HSE06 + one-dimensional multiphonon theory run on 4H-SiC in P63mc, interstitial Ta, net spin 0 μB at charge +3 and 1 μB at charge +2 (remark: the repulsion is overstated; such values missed their lab check badly, and real capture can be far faster) finished: hole trapping cross-section at room temperature, direct multiphonon mechanism, trap charge +2 before capture = 5.5e-23 cm², hole trapping cross-section at 450 K, direct multiphonon mechanism, trap charge +2 before capture = 5.5e-22 cm², hole trapping coefficient at room temperature via direct multiphonon emission, trap charge state +2 prior to capture = 5e-16 cm³/s, E_a(σ_p) near 300 K, q = +2 before capture = 0.15 eV
HSE06 + one-dimensional multiphonon theory run on monoclinic HfO2 in P21/c, Sr on Hf's site next to interstitial H, net spin 1 μB at charge -2 and 0 μB at charge -3 (remark: one charge is never the lowest (negative U); the pair isn't bound at some charges; one vibration describes it poorly; depends on where the coupling is taken; such values missed their lab check badly, and real capture can be far faster) finished: electron capture cross section by direct multiphonon emission at room temperature for the defect in charge state -2 = 6.5e-19 cm², electron capture cross section by direct multiphonon emission at 150 K for the defect in charge state -2 = 2.5e-20 cm², electron capture cross section by direct multiphonon emission at 450 K for the defect in charge state -2 = 3.2e-18 cm², C_n (300 K, direct multiphonon capture, defect charge q = -2 before capture) = 6.1e-12 cm³/s, thermal activation energy of σ_n near 300 K, electron capture at q = -2 = 0.11 eV
HSE06 + one-dimensional multiphonon theory run on α-quartz SiO2 in P3_221, #154, lead-on-silicon substitution, net spin 0 μB at charge 0 and 1 μB at charge -1 (remark: depends on where the coupling is taken; such values missed their lab check badly, and real capture can be far faster) finished: electron capture cross section by direct multiphonon emission at room temperature for the defect in charge state 0 = 2.9e-20 cm², electron capture cross section by direct multiphonon emission at 150 K for the defect in charge state 0 = 1.5e-20 cm², electron capture cross section by direct multiphonon emission at 450 K for the defect in charge state 0 = 6.8e-20 cm², C_n (300 K, direct multiphonon capture, defect charge q = 0 before capture) = 4.9e-13 cm³/s, thermal activation energy of σ_n near 300 K, electron capture at q = 0 = 0.04 eV
HISS + one-dimensional multiphonon theory with HSE06 coupling run on wurtzite GaN, strontium-on-gallium substitution, net spin 1 μB at charge 0 and 0 μB at charge -1 (remark: from an extrapolated curve; near or past the s-wave limit, so it only shows fast capture; such values missed their lab check badly, and real capture can be far faster) finished: hole trapping cross-section at room temperature, direct multiphonon mechanism, trap charge -1 before capture = 2.3e-14 cm²
r2SCAN + one-dimensional multiphonon theory with HSE06 coupling run on InGaZnO4 in P2/m, #10, iridium-on-gallium substitution, with its cations ordered, net spin 1 μB at charge +1 and 2 μB at charge 0 (remark: such values missed their lab check badly, and real capture can be far faster) finished: electron capture cross section by direct multiphonon emission at room temperature for the defect in charge state +1 = 2.6e-15 cm²
HSE06 + one-dimensional multiphonon theory run on beta-Si3N4 in P63/m, Os on Si's site, net spin 2 μB at charge +2 and 1 μB at charge +1 (remark: the spin is unsure; such values missed their lab check badly, and real capture can be far faster) finished: hole trapping cross-section at room temperature, direct multiphonon mechanism, trap charge +1 before capture = 1.2e-20 cm², hole trapping cross-section at 150 K, direct multiphonon mechanism, trap charge +1 before capture = 8.4e-22 cm², hole trapping cross-section at 450 K, direct multiphonon mechanism, trap charge +1 before capture = 4.1e-20 cm², hole trapping coefficient at room temperature via direct multiphonon emission, trap charge state +1 prior to capture = 1.4e-13 cm³/s, E_a(σ_p) near 300 K, q = +1 before capture = 0.09 eV
HISS + one-dimensional multiphonon theory with HSE06 coupling run on diamond-cubic Ge in Fd-3m, #227, molybdenum on a lattice site, net spin 2 μB at charge 0 and 1 μB at charge -1 (remark: the spin is unsure; other routes probably dominate; such values missed their lab check badly, and real capture can be far faster) finished: electron capture cross section by direct multiphonon emission at room temperature for the defect in charge state 0 = 2.5e-19 cm²
DD-r2SCAN + one-dimensional multiphonon theory with HSE06 coupling run on diamond cubic Si, carbon-hydrogen pair (C_{i}–H_{i}), net spin 0 μB at charge +1 and 1 μB at charge 0 (remark: such values missed their lab check badly, and real capture can be far faster) finished: hole trapping cross-section at room temperature, direct multiphonon mechanism, trap charge 0 before capture = 1.9e-18 cm²
DD-r2SCAN + one-dimensional multiphonon theory with HSE06 coupling run on zinc-blende GaAs in F-43m, vacancy of As, net spin 1 μB at charge 0 and 0 μB at charge -1 (remark: one charge is never the lowest (negative U); one vibration describes it poorly; such values missed their lab check badly, and real capture can be far faster) finished: electron capture cross section by direct multiphonon emission at room temperature for the defect in charge state 0 = 3.4e-14 cm²
r2SCAN + one-dimensional multiphonon theory with HSE06 coupling run on monoclinic ZrO2 in P21/c, Te on O's site, on the O site with 3 Zr neighbours at a mean 2.09 Å, net spin 0 μB at charge +8 and 1 μB at charge +7 (remark: it has rearranged away from the named sites; one charge is never the lowest (negative U); an unsure charge correction; one vibration describes it poorly; other routes probably dominate; such values missed their lab check badly, and real capture can be far faster) finished: electron capture cross section by direct multiphonon emission at room temperature for the defect in charge state +8 = 3.5e-18 cm²
HISS + one-dimensional multiphonon theory with HSE06 coupling run on monoclinic Ga2O3, vacancy-vacancy pair (V_{O}–V_{O}), on the O site with 3 Ga neighbours at a mean 1.91 Å and the O site with 4 Ga neighbours at a mean 2.01 Å, net spin 1 μB at charge +3 and 0 μB at charge +2, in a metastable form at charge +2 (remark: one charge is never the lowest (negative U); the pair isn't bound at some charges; other routes probably dominate; such values missed their lab check badly, and real capture can be far faster) finished: electron capture cross section by direct multiphonon emission at room temperature for the defect in charge state +3 = 4e-18 cm²